Formula	System	Method	Remark	BE(O 1s) relative to E_vac of the surface prior to adsorption (single-line experimental calibration) [eV]	XPS chemical shift of O 1s from the substrate component [eV]
bare (001) surface of monoclinic HfO2	O atom (in C4H10AlO; bonded to C and Al, and to Hf of the surface) of reacted AlMe2(OiPr) (split into C4H10AlO (on Hf and O) and CH3 (on Hf)), areal coverage of 0.95 per square nanometer	HSE06 ΔSCF on r2SCAN+rVV10 geometries	its lab check passed, but had no case like this; the surface is metastable, as it has a lower form; other products may be lower	537.42	1.37